{"compound": "Ta3W", "space_group": "Immm", "method": "r2SCAN", "volume per atom [Å^3/atom]": 17.4}
{"compound": "Nb6RhIr", "space_group": "Pm-3", "method": "r2SCAN", "formation energy from the elements [eV per atom]": -0.40}